Calculated properties

compound & symmetry & system & method & remark & electron affinity [eV] \\
\hline
ordered W$_{0.5}$Mo$_{0.5}$STe & Pm & nanosheet, 1 monolayer & LDA & doubtful & 4.97 \\
In$_{2}$S$_{4}$Te (100) surface & I4/m & 14.5-Å-thick slab & WC & - & 4.55 \\